crystal	symmetry	theory	formation energy from the elements [eV atom⁻¹]
KMg4Sb3	P4/mmm	MS0	-0.47